DFT results

Hf4NiAl in I422 was studied in r2SCAN meta-GGA, where its calculated density equals 11.72 g/cm3, its nearest-neighbor distance averaged over all atoms equals 2.725 Å, its a-axis length equals 6.718 Å, its lattice parameter c equals 5.020 Å and its mean bond length between the Hf site and its 15 nearest neighbours equals 3.192 Å.
HfMoTi₂N₄ (hafnium molybdenum titanium nitride) in Pmmm was studied in r2SCAN meta-GGA, where its calculated density equals 8.616 g/cm3, its nearest-neighbor distance averaged over all atoms equals 2.139 Å, its a-axis length equals 3.075 Å, its unit-cell edge length b equals 4.351 Å, its lattice parameter c equals 6.140 Å and its mean bond length between the Mo site and its 6 nearest neighbours equals 2.182 Å.
Within r2SCAN meta-GGA, NaLiScMnSe4 in P2/m is found to have a calculated density of 4.350 g/cm3, a nearest-neighbor distance averaged over all atoms of 2.704 Å, an a-axis length of 6.615 Å, a unit-cell edge length b of 3.852 Å, a lattice parameter c of 7.036 Å and a conventional unit cell angle β of 108.4 °.
La₄O₄TeS in Cmmm was studied in r2SCAN meta-GGA, where its calculated density equals 6.108 g/cm3, its nearest-neighbor distance averaged over all atoms equals 2.594 Å, its a-axis length equals 5.732 Å, its unit-cell edge length b equals 12.89 Å, its lattice parameter c equals 5.732 Å and its average nearest-neighbor distance around Te (CN = 22) equals 3.796 Å.
Cu₃AuI₄ (copper gold iodide) in P4̄3m was studied in r2SCAN meta-GGA, where its calculated density equals 6.439 g/cm3, its nearest-neighbor distance averaged over all atoms equals 2.638 Å, its a-axis length equals 6.135 Å, its average nearest-neighbor distance around Cu (CN = 4) equals 2.619 Å and its average nearest-neighbor distance around Au (CN = 4) equals 2.776 Å.
Au₂AgPS₄ in I4̄2m was studied in r2SCAN meta-GGA, where its calculated density equals 6.462 g/cm3, its nearest-neighbor distance averaged over all atoms equals 2.246 Å, its a-axis length equals 5.690 Å, its lattice parameter c equals 10.49 Å and its mean bond length between the Au site and its 4 nearest neighbours equals 2.495 Å.
Within r2SCAN meta-GGA, Zr₂S (zirconium sulfide) in P6₃/mmc is found to have a calculated density of 5.811 g/cm3, a nearest-neighbor distance averaged over all atoms of 2.653 Å, an a-axis length of 3.446 Å, a lattice parameter c of 11.92 Å and a mean bond length between the Zr site and its 3 nearest neighbours of 2.653 Å.
Within r2SCAN meta-GGA, Ni₂Ag₂SnSb (nickel silver tin antimonide) in P4mm is found to have a calculated density of 9.335 g/cm3, a nearest-neighbor distance averaged over all atoms of 2.600 Å, an a-axis length of 3.846 Å, a lattice parameter c of 6.900 Å and a mean bond length between the Ni site and its 9 nearest neighbours of 2.739 Å.